Crystal, Symmetry, Theory, Result
Cu3Au8, No. 12, r2SCAN, ratio of absorption cross-section to particle volume for a small sphere suspended in water at wavelengths of 400 to 700 nm 31 μm²/μm³; ratio of absorption cross-section to particle volume for a small sphere suspended in water at wavelengths of 700 to 1350 nm 1.4 μm²/μm³
Na3TaS4, No. 43, HSE06, calculated band gap 3.62 eV
NaPbIn2Br6, No. 146, HSE06, "calculated smallest direct band-gap energy E_g,dir 0.78 eV"
Sc3S4, No. 12, r2SCAN, spectral position of the reflectivity minimum 720 nm; reflectance R(λ_dip) 11 %
La3CmO7, Cmcm, r2SCAN, electron effective mass 4.50 m_0
SrPt3In2, No. 191, r2SCAN, "plasma frequency ω_p 5.42 eV; v_F,rms 9.26 ×10⁵ m/s; ρ_0λ product 16.6 ×10⁻¹⁶ Ω m²; ω_p,min 3.22 eV; ω_p,max 8.20 eV; resistivity × MFP along the best axis 7.99 ×10⁻¹⁶ Ω m²"
NiP5O14, No. 14, r²SCAN+U, magnetization M 0.15 μ_B/atom
Ta4AuC3, No. 194, r2SCAN, L* 80; a* (CIELAB colour) -1; b* (CIELAB color) 2; C* (CIELAB color) 2